compound & system & theory & remark & EA (bulk band edge, mean of both faces) [eV] \\
\hline
freestanding HfO$_{2}$ membrane with (001) faces and 6 cation layers, derived from the tetragonal P42/nmc polymorph & indexed on a 3.6 × 3.6 × 5.2 Å cell, with 2 HF taken up on each face per 25 Å² cell & HSE06 on r2SCAN+rVV10 geometries & not checked against measurements; it may have no barrier to the lower form; sensitive to the arrangement of H; only metastable; the k-mesh can miss a band edge & 2.43 \\
a free-standing (111) film of 5 cation layers cut from monoclinic (P21/c) ZrO2 & with 4 × (O replaced by 2 F) on each face per 49 Å² cell & one-shot HSE06 on r2SCAN+rVV10 orbitals and geometries & not checked against measurements; the k-mesh can miss a band edge & 5.19 \\
freestanding (010)-oriented Hf$_{0.5}$Zr$_{0.5}$O$_{2}$ thin film 6 cation layers thick, cut from the ferroelectric orthorhombic Pca2_1 phase & polar axis c, Hf and Zr in alternate planes, with 1 NH3 taken up on each face per 27 Å² cell & r2SCAN+rVV10 & not checked against measurements; sensitive to the arrangement of H; the k-mesh can miss a band edge & 1.09 \\